Crystal	Case	Method	Remark	Result
In-Ga-Zn oxide (amorphous, 1:1:2 metal atomic ratio)	Zn atom (bonded to 4 O at 1.92 to 2.15 Å), defect-free, melt-quenched sample 6	HSE06 on r2SCAN geometries	such values missed their lab check; a learned potential made the glass	electric quadrupole interaction constant C_Q(⁶⁷Zn) -23.9 MHz
amorphous InGaZnO4 cooled from the melt at 270 K/ps	Zn atom (bonded to 4 O; to 5 O without the defect; 2.35 Å from the defect) at an O vacancy (charge 0; the missing O was bonded to 1 In and 3 Zn; nearest metals In at 1.4 Å, Zn at 1.7 Å, Zn at 2.1 Å, Zn at 2.4 Å and Ga at 3.7 Å)	HSE06 on r2SCAN geometries	such values missed their lab check; a learned potential made the glass	electric quadrupole interaction constant C_Q(⁶⁷Zn) 32.6 MHz
In-Ga-Zn oxide (amorphous, 1:1:4 metal atomic ratio)	Zn atom (bonded to 4 O; 3.01 Å from the defect) at interstitial H (charge -1; as H on metal; nearest metals In at 1.8 Å, In at 2.0 Å, Zn at 3.0 Å, Zn at 3.0 Å and Zn at 3.2 Å)	r2SCAN	such values missed their lab check; a learned potential made the glass; usually not the lowest form at this charge; includes a lasting rearrangement of the glass	electric quadrupole interaction constant C_Q(⁶⁷Zn) 21.1 MHz; quadrupolar asymmetry parameter η_Q 0.59
a-InZnO (In:Zn = 1:3)	Zn atom (bonded to 4 O at 1.95 to 2.03 Å), defect-free, melt-quenched sample 4	r2SCAN with semicore states	such values missed their lab check; a learned potential made the glass	electric quadrupole interaction constant C_Q(⁶⁷Zn) 25.1 MHz
a-GaZnO (Ga:Zn = 1:5)	Zn atom (bonded to 3 O and 1 H; to 4 O without the defect; 1.90 Å from the defect) at an O vacancy holding one H (charge +1; as H on metal; the missing O was bonded to 4 Zn; nearest metals Zn at 1.8 Å, Zn at 1.9 Å, Zn at 1.9 Å, Zn at 2.7 Å and Ga at 3.8 Å)	r2SCAN	such values missed their lab check; a learned potential made the glass	electric quadrupole interaction constant C_Q(⁶⁷Zn) -22.9 MHz; quadrupolar asymmetry parameter η_Q 0.86
In-Ga-Zn oxide (amorphous, 3:1:2 metal atomic ratio)	Zn atom (bonded to 4 O; 3.43 Å from the defect) at an O vacancy (charge +2; the missing O was bonded to 1 In and 3 Zn; nearest metals Zn at 2.2 Å, In at 2.3 Å, Zn at 2.5 Å, Zn at 2.5 Å and Zn at 3.4 Å)	HSE06 on r2SCAN geometries	such values missed their lab check; a learned potential made the glass	electric quadrupole interaction constant C_Q(⁶⁷Zn) 26.4 MHz
In-Ga-Zn oxide (amorphous, 1:3:6 metal atomic ratio)	Zn atom (bonded to 4 O; 3.36 Å from the defect) at an O vacancy holding two H (charge 0; as two H on metals; the missing O was bonded to 1 Ga and 3 Zn; nearest metals Zn at 2.0 Å, Zn at 2.1 Å, Ga at 2.6 Å, Zn at 2.8 Å and Zn at 3.3 Å)	LAK on r2SCAN geometries	such values missed their lab check; a learned potential made the glass	electric quadrupole interaction constant C_Q(⁶⁷Zn) -42.8 MHz
amorphous In-Zn oxide (In:Zn = 1:1)	Zn atom (bonded to 4 O at 1.88 to 2.30 Å), defect-free, quenched sample 2	LAK on r2SCAN geometries	such values missed their lab check; a learned potential made the glass	electric quadrupole interaction constant C_Q(⁶⁷Zn) 30.4 MHz
In-Ga-Zn oxide (amorphous, 4:2:3 metal atomic ratio)	Zn atom (bonded to 4 O; 2.39 Å from the defect) at interstitial H (charge -1; as a hydroxyl; nearest metals Zn at 2.4 Å, Ga at 2.5 Å, Zn at 3.0 Å, In at 3.2 Å and Ga at 3.3 Å)	r2SCAN	such values missed their lab check; a learned potential made the glass; it may ionize in a larger cell; metals trap two of the electrons, and in HSE06 such forms are almost never as stable as charge +1; includes a lasting rearrangement of the glass	electric quadrupole interaction constant C_Q(⁶⁷Zn) 11.8 MHz; quadrupolar asymmetry parameter η_Q 0.77
amorphous In-Ga-Zn oxide (In:Ga:Zn = 2:1:1)	Zn atom (bonded to 4 O; 3.48 Å from the defect) at interstitial H (charge +1; as a hydroxyl; nearest metals Zn at 2.5 Å, In at 2.5 Å, In at 2.6 Å, Ga at 2.7 Å and In at 3.1 Å)	r2SCAN	such values missed their lab check; a learned potential made the glass	electric quadrupole interaction constant C_Q(⁶⁷Zn) -24.5 MHz; quadrupolar asymmetry parameter η_Q 0.86
In-Ga-Zn oxide (amorphous, 5:1:3 metal atomic ratio)	Zn atom (bonded to 4 O at 1.94 to 2.24 Å), defect-free, melt-quenched sample 4	HSE06 on r2SCAN geometries	such values missed their lab check; a learned potential made the glass	electric quadrupole interaction constant C_Q(⁶⁷Zn) 25.4 MHz
In-Ga-Zn oxide (amorphous, 4:1:1 metal atomic ratio)	Zn atom (bonded to 5 O at 1.92 to 2.16 Å), defect-free, melt-quenched sample 2	r2SCAN	such values missed their lab check; a learned potential made the glass	electric quadrupole interaction constant C_Q(⁶⁷Zn) -19.0 MHz; quadrupolar asymmetry parameter η_Q 0.76
In-Ga-Zn oxide (amorphous, 5:1:6 metal atomic ratio)	Zn atom (bonded to 4 O; 2.42 Å from the defect) at interstitial H (charge -1; as H on metal; nearest metals Ga at 1.6 Å, Ga at 2.4 Å, Zn at 2.4 Å, Zn at 2.9 Å and In at 3.2 Å)	r2SCAN	such values missed their lab check; a learned potential made the glass; usually not the lowest form at this charge	electric quadrupole interaction constant C_Q(⁶⁷Zn) 10.4 MHz; quadrupolar asymmetry parameter η_Q 0.74